Computed values

compound	space group	theory	ρλ along the worst axis [×10⁻¹⁶ Ω m²]
LaMgCu2Zn2	P-3m1	DFT-r2SCAN	23.4
hexagonal Zn4Ag3	P6_3/m	DFT-r2SCAN	13.2